First-principles data

## Ni2AcAs2 (I4/mmm, No. 139)
r2SCAN results
width of the photon-energy interval showing hyperbolic behaviour: 0.00 eV
chroma C*: 10
lightness index L*: 67
a*: 7
CIE 1976 colour parameter b*: 6
lowest principal plasma energy: 4.32 eV

## Ga16Pt8Li (Fm-3m, No. 225)
r2SCAN results
width of the photon-energy interval showing hyperbolic behaviour: 0.00 eV
chroma C*: 32
lightness index L*: 87
a*: -1
CIE 1976 colour parameter b*: 32
lowest principal plasma energy: 7.95 eV

## Cd3MgLu2 (Pmm2, No. 25)
r2SCAN+rVV10 results
width of the photon-energy interval showing hyperbolic behaviour: 0.00 eV
chroma C*: 8
lightness index L*: 76
a*: 8
CIE 1976 colour parameter b*: -1
lowest principal plasma energy: 4.68 eV

## InTlLi (P4mm, No. 99)
r2SCAN results
width of the photon-energy interval showing hyperbolic behaviour: 0.00 eV
chroma C*: 2
lightness index L*: 93
a*: -1
CIE 1976 colour parameter b*: 2
lowest principal plasma energy: 6.35 eV

## Zn2Cd3Hg2Mg (Amm2, No. 38)
r2SCAN results
width of the photon-energy interval showing hyperbolic behaviour: 0.00 eV
chroma C*: 2
lightness index L*: 93
a*: 1
CIE 1976 colour parameter b*: -2
lowest principal plasma energy: 7.15 eV

## In4Sr (I4/mmm, No. 139)
r2SCAN results
width of the photon-energy interval showing hyperbolic behaviour: 0.33 eV
chroma C*: 6
lightness index L*: 82
a*: 0.00
CIE 1976 colour parameter b*: -6
lowest principal plasma energy: 2.58 eV

## ZnBaH (P4/nmm, No. 129)
r2SCAN+rVV10 results
width of the photon-energy interval showing hyperbolic behaviour: 0.00 eV
chroma C*: 2
lightness index L*: 78
a*: -2
CIE 1976 colour parameter b*: 1
lowest principal plasma energy: 1.69 eV

## IrTaTe4 (P21/m)
r2SCAN+rVV10 results
width of the photon-energy interval showing hyperbolic behaviour: 0.09 eV
chroma C*: 2
lightness index L*: 71
a*: -2
CIE 1976 colour parameter b*: 0.00
flat-surface absorptance averaged over the solar spectrum: 61 %

## CoTaSi (Pnma, No. 62)
r2SCAN+rVV10 results
width of the photon-energy interval showing hyperbolic behaviour: 0.00 eV
chroma C*: 2
lightness index L*: 77
a*: 0.00
CIE 1976 colour parameter b*: 2
lowest principal plasma energy: 1.19 eV

## Ba5Ca3Nb9O27 (Cmm2)
r2SCAN results
width of the photon-energy interval showing hyperbolic behaviour: 0.00 eV
lowest principal plasma energy: 3.28 eV
intermediate principal plasma energy normalized to the largest: 0.98
imaginary part of the interband dielectric function averaged over 800–2500 nm: 1.6

## T2-Ta5SiB2 (I4/mcm)
r2SCAN results
width of the photon-energy interval showing hyperbolic behaviour: 0.00 eV
chroma C*: 3
lightness index L*: 76
a*: 2
CIE 1976 colour parameter b*: 3
lowest principal plasma energy: 3.54 eV

## Na2InSn (P4/mmm)
r2SCAN+rVV10 results
width of the photon-energy interval showing hyperbolic behaviour: 0.95 eV
chroma C*: 4
lightness index L*: 86
a*: -1
CIE 1976 colour parameter b*: -4
lowest principal plasma energy: 4.87 eV

## NbSnSb (Fmmm)
r2SCAN+rVV10 results
width of the photon-energy interval showing hyperbolic behaviour: 0.00 eV
chroma C*: 1
lightness index L*: 77
a*: 0.00
CIE 1976 colour parameter b*: -1
lowest principal plasma energy: 2.75 eV

## Pd2Sr3 (P4/mbm, No. 127)
r2SCAN results
width of the photon-energy interval showing hyperbolic behaviour: 0.00 eV
chroma C*: 5
lightness index L*: 76
a*: -2
CIE 1976 colour parameter b*: 4
lowest principal plasma energy: 1.64 eV

## AlReO4 (C2/m)
r2SCAN results
width of the photon-energy interval showing hyperbolic behaviour: 0.25 eV
chroma C*: 20
lightness index L*: 48
a*: 17
CIE 1976 colour parameter b*: -10
flat-surface absorptance averaged over the solar spectrum: 76 %

## Ga3Ni4Si (R3, No. 146)
r2SCAN results
width of the photon-energy interval showing hyperbolic behaviour: 0.00 eV
chroma C*: 4
lightness index L*: 78
a*: 0.00
CIE 1976 colour parameter b*: 4
lowest principal plasma energy: 4.15 eV